Simulation summary

formula, symmetry, functional, calculated minimum direct band gap [eV]
LuInNb2O8, Cm, WC, 3.750